Within PBE, μ-Nb₆Co₇ is found to have a mass density of 9.03 g/cm^3, an energy above the lowest-energy combination of other phases of 6 meV per atom, an energy of cohesion of 6.11 eV atom⁻¹ and a density of states at the Fermi level of 1.23 per eV per atom.

LaNi₂P₄ (I4/mmm, No. 139) was studied in r²SCAN, where its E_f equals -0.8 eV atom⁻¹.